Computed values

| compound | space group | system | theory | remark | result |
|---|---|---|---|---|---|
| a free-standing (001) film of 6 cation layers cut from polar orthorhombic (Pca21) ZrO2 | - | polar axis c, with 1 × (O²⁻ added on the positive face and O²⁻ taken off on the negative face) per 27 Å² cell, faces named by its polarization as cut | r²SCAN+rVV10 | not checked against measurements; the film left that phase as it relaxed, and what it became depends on the search | mean bond length of O bound to 2 cations (at the polarization's positive face) 2.00 Å; mean Bader charge of O bound to 2 cations (at the polarization's positive face) -1.24 e; mean bond length of O bound to 3 cations (at the polarization's positive face) 2.14 Å; mean Bader charge of O bound to 3 cations (at the polarization's positive face) -1.34 e |
| bare RuAl(110) | - | surface Al atom (bonded to 6 Ru and 3 Al, and to Cl of the adsorbate; level with the adsorbate-free surface's top heavy atom; one of 3 alike) beside reacted SiMeCl3 (split into CH3Si (on Al and Ru) and 3 × Cl (on Al and Ru)), coverage 1.00 per nm² | PBEsol ΔSCF on r²SCAN+rVV10 geometries | its lab check passed, but had no case like this; other products may be lower | core-level Al 2p3/2 binding-energy shift (relative to the substrate's own line) 0.61 eV |
| bare CoSi2(111), ending in a Si-Co-Si trilayer | - | reaction HfCl4 → HfCl3* + Cl*, 1.10 nm² cell | RPBE//r²SCAN+rVV10 | r2SCAN+rVV10 missed its lab check on barriers; a higher saddle may lie on the way; an unconfirmed saddle | activation barrier (from the adsorbed state) -0.07 eV; transition-state energy (relative to the separated reactants) 0.49 eV |
| bixbyite In2O3 | Ia-3 | pair made of a Ti-for-In substitution and an In monovacancy, charge -1, spin 1/2, on the In site with 6 O at a mean 2.18 Å and the In site with 6 O at a mean 2.19 Å, about C1 symmetry, nucleus: O with 4 In at 2.17 to 2.25 Å, 2.72 Å from the atom with the most spin | HSE | this charge is never the stable one | isotropic ¹⁷O hyperfine coupling a -4.87 MHz; axial ¹⁷O hyperfine coupling b (A∥ = a + 2b) -8.77 MHz; quadrupole coupling eQVzz/h of ¹⁷O 1.94 MHz; field-gradient asymmetry η 0.76; net spin on the atom (in its Voronoi cell) 0.046 electrons; net s spin on the atom (in its PAW sphere) 0.001 electrons |
| Br-atom loss on electron ionization of gaseous SnFBr3 (products: SnFBr2⁺ + Br + 2 e⁻) | - | - | PBE0-D3(BJ)//ωB97X-D3(BJ) | not checked against measurements | thermochemical threshold energy at 0 K 11.65 eV |
| otherwise adsorbate-free Si(001)-(2×1) | - | reaction GeH2* → GeH* + H* (decomposition of an adsorbed fragment; the group's H moves to a surface Si atom that is bonded to its site) bridging neighbouring atoms of two dimers in one row (Si and Si), 2.36 nm² slab cell | rev-vdW-DF2//r²SCAN+rVV10 | r2SCAN+rVV10 missed its lab check on barriers; a state with two lone dangling bonds may have a lower, spin-polarized form | activation barrier 0.51 eV; reverse barrier 0.81 eV |
| Si dangling bond with two Si and one O back bonds near the Si(001)/Al2O3 interface | - | 0.6 Å into the Si from interface 1, the upper (001) face of Si against Al2O3, total charge 0, reaction: Si• + HCl → Si-Cl + H | HISS | one path at one site in one model; the released atom ends up bonded, not free; not checked against measurements | energy of the initial state relative to the neutral dangling bond alone and HCl in the gas 1.27 eV; reaction energy from separated reactants to separated products 0.96 eV |
| Ba2 O4 Ti1 | Cmcm | - | GGA-PBEsol | this method missed its lab check; functionals give different space groups | calculated band gap 1.91 eV |
| clean Ir(111) | - | surface Ir atom (bonded to 9 Ir, and to Cl of the adsorbate; level with the adsorbate-free surface's top heavy atom; one of 5 alike) beside reacted GeCl4 (split into Cl3Ge (on Ir) and Cl (on Ir)), adsorbed at a surface density of 0.98 × 10¹⁴ per cm² | r²SCAN+rVV10 | other products may be lower | shortest bond length Ir-Ir 2.64 Å; longest bond length Ir-Ir 2.80 Å; bond length Ir-Cl (to the adsorbate) 2.49 Å |
| cubic Laves phase TaCr2 | - | at the r2SCAN equilibrium geometry | r²SCAN + spin-orbit coupling + Boltzmann transport with a constant mean free path | not checked against measurements | transverse orbital magnetoresistance Δρ/ρ (averaged over three axes, with field times mean free path at 100 T nm) 0.34 %; transverse orbital magnetoresistance Δρ/ρ (averaged over three axes, with field times mean free path at 1000 T nm) 15 %; longitudinal orbital magnetoresistance Δρ/ρ (averaged over three axes, with field times mean free path at 100 T nm) 0.18 %; longitudinal orbital magnetoresistance Δρ/ρ (averaged over three axes, with field times mean free path at 1000 T nm) 8.0 % |
| a-InGaZnO4 at a low density of 5.53 g/cm³ | - | O atom (bonded to 1 In, 2 Ga and 1 Zn; 3.93 Å from the defect) at an O vacancy holding one H (charge -1; as H on metal; the missing O was bonded to 1 In and 2 Ga; nearest metals Ga at 1.6 Å, In at 2.3 Å, Ga at 2.6 Å, Zn at 3.5 Å and Ga at 3.5 Å) | LAK on r²SCAN geometries | such values missed their lab check; a learned potential made the glass; metals trap two of the electrons, and in HSE06 such forms are almost never as stable as charge +1; includes a lasting rearrangement of the glass | quadrupole coupling C_Q of ¹⁷O 3.68 MHz |
| monoclinic Ga2O3 (β phase, C2/m) with a substitutional H density of 6.3×10²⁰/cm³ (1.11% of the O lattice sites) | - | neutral dopant in a periodic supercell, site coordinated by 3 Ga (1 tetrahedral), undoped r2SCAN lattice parameters, Cs site symmetry, without SOC | TASK on r²SCAN geometries | not checked against measurements; another form is close in energy, and other methods may prefer it | band velocity relative to the undoped band's (corrected for the array's band folding, at the Fermi surface) 0.95; spectral weight kept by the unfolded band (at the Fermi surface) 94 %; share of the band on H (at the Fermi surface) 0.3 %; share of the band on the replaced atom before doping (at the Fermi surface) 0.5 % |
| amorphous oxide with a metal composition of In:Ga:Zn = 4:1:1 | - | O atom (of a hydroxyl; neighbours Zn at 2.08 Å (which has 4 O), In at 2.17 Å (5 O), In at 2.31 Å (5 O); H at 1.009 Å; 1.01 Å from the defect) at interstitial H (charge +1; as a hydroxyl; nearest metals Zn at 2.4 Å, In at 2.5 Å, In at 2.6 Å, In at 2.7 Å and In at 2.7 Å), 1 eV broadening, energies calibrated against the measured ZnO peak | r²SCAN with a full core hole | such values missed their lab check; a learned potential made the glass | onset of the O K-edge absorption (where the cross-section reaches 0.25 Mb) 532.80 eV; centroid of the O K-edge absorption (over 528 to 548 eV) 539.57 eV; peak energy of the O K-edge absorption (1st of 2 peaks) 534.8 eV; peak energy of the O K-edge absorption (2nd of 2 peaks) 539.0 eV |
| monoclinic HfO2 | - | S-for-O substitution, O site with 3 Hf ligands, mean bond length 2.08 Å, net spin moment 0 μB when the charge is +4 and 1 μB when it is +3, metastable geometry at charge +3 | HISS | it has rearranged away from the named sites; the same atoms are lower as another defect; a lower electronic state was found; one charge is never the lowest (negative U); such values missed their lab check | emission width at 0 K (electron capture at charge +4) 0.47 eV |
| sapphire (Al2O3) | - | La-for-Al substitution, charge +1, spin 1/2, about C1 symmetry, nucleus: O with 4 Al at 1.84 to 1.99 Å, 2.75 Å from the atom with the most spin | r²SCAN on HSE06 geometries | in a test radical the isotropic part was over 25% off the all-electron value | isotropic ¹⁷O hyperfine coupling a -5.00 MHz; axial ¹⁷O hyperfine coupling b (A∥ = a + 2b) -5.15 MHz |
| Mo1 Si2 | I4/mmm | unsupported 0.59-nm-thick nanosheet with (101) faces, made, 6-atomic-layer slab, both surfaces Si-terminated, unrelaxed spacing of 0.99 Å to the subsurface Mo layer, ordered O adlayer (7.4 atoms/nm²) on the top surface, T = 300 K, transport along [010] | RPBE on rescaled r²SCAN geometries | not checked against measurements | ballistic conductance per width 4.91 G₀/nm; ballistic conductance per cross-sectional area 0.637 ×10¹⁵ S/m²; ratio to the bulk's ballistic conductance per area 5.71; ratio to the bulk's conductivity (at the same constant relaxation time) 2.82; ratio to the clean film's ballistic conductance (along the same crystal direction) 0.993 |
| amorphous oxide with a metal composition of In:Ga:Zn = 2:2:1 | - | O atom (bonded to 2 In and 1 Ga at 1.78 to 2.17 Å), quenched sample no. 7, free of defects | HSE06 on r²SCAN geometries | such values missed their lab check; a learned potential made the glass | quadrupole coupling C_Q of ¹⁷O 4.92 MHz |
| the reaction BH3* + Cl* → BH2* + HCl* on Ni(111) | - | - | rev-vdW-DF2 | this method missed its lab check; probably too high; only an estimate, as no saddle converged | activation barrier from the separately adsorbed reactants 1.81 eV |
| 4H-SiC | P63mc | S interstitial defect, at the energy minimum of the migration path | r²SCAN | a rival form or path lies close; not checked against measurements | lowest principal value of the elastic dipole (positive if it expands the crystal) (charge 0) 11.8 eV; middle principal value of the elastic dipole (positive if it expands the crystal) (charge 0) 22.7 eV; highest principal value of the elastic dipole (positive if it expands the crystal) (charge 0) 43.7 eV |
| S–Tl pair (neutral atoms, isolated) | - | most stable electronic state found, E = 0 for the dissociated atoms | scalar-relativistic LDA | not checked against measurements; lacks spin-orbit coupling, which matters here | interaction energy (1 Å apart) 143.8 eV; interaction energy (1.1 Å apart) 91.72 eV; interaction energy (1.2 Å apart) 58.97 eV; interaction energy (1.3 Å apart) 37.61 eV; interaction energy (1.4 Å apart) 23.33 eV; interaction energy (1.5 Å apart) 13.70 eV |
| in-plane S divacancy in free-standing monolayer 2H-MoS2 | - | - | r²SCAN+rVV10 | not checked against measurements | formation energy when neutral (from α-S) 5.86 eV; formation energy when neutral (Mo-rich) 3.09 eV; formation energy when neutral (S-rich) 5.86 eV |
| a-SiO2 slab with 4.1 surface OH per nm² | - | reaction [C4H7O2]* + MoCl5 → Cl* + [C4H7O2]MoCl4 at a full inhibitor layer of butanoic acid (bound by nPrCOOH + OH* → C4H7O2* + H2O; 3.4 per nm²), 10 Pa gas pressure, 1.45 nm² cell | transition-state theory on rev-vdW-DF2//r²SCAN+rVV10 | not checked against measurements; an unconfirmed saddle; one patch of a glass that a learned potential made; the separated products may be too high; the slab has a lower form; with estimated vibrations | log10 of the net rate per site in s⁻¹, ignoring competing reactions (250 °C) -8.8; log10 of the net rate per site in s⁻¹, ignoring competing reactions (400 °C) -7.0; log10 of the net rate per site in s⁻¹, ignoring competing reactions (550 °C) -5.8 |
| amorphous Si3N4 with 4.3 NH2 and 4.3 NH per 100 Å² of surface | - | reaction [C2H2N3]* + Ru(EtCp)2 → EtCp* + [C2H2N3]Ru(EtCp) (Ru(EtCp)2 = bis(ethylcyclopentadienyl)ruthenium) at a full inhibitor layer of 1,2,4-triazole (bound by triazole + NH2* → C2H2N3* + NH3; 3.4 per nm²), 10 Pa gas pressure, 1.16 nm² cell | transition-state theory on rev-vdW-DF2//r²SCAN+rVV10 | not checked against measurements; from a constrained structure, not a true saddle; its edge-sharing tetrahedra may be unusually reactive; one patch of a glass that a learned potential made; the final products' energy is unknown; the slab has a lower form; with estimated vibrations | log10 of the net rate per site in s⁻¹, ignoring competing reactions (150 °C) -49.9; log10 of the net rate per site in s⁻¹, ignoring competing reactions (250 °C) -40.6; log10 of the net rate per site in s⁻¹, ignoring competing reactions (350 °C) -34.3 |
| gas-phase ion-pair formation e⁻ + AsCl2(NHMe) → AsCl2⁻ + NHMe⁺ (rearranged) + e⁻ | - | - | ωB97M-V//ωB97X-D3(BJ) | not checked against measurements; a ground state's spin is unsure | thermochemical threshold energy at 0 K 6.95 eV |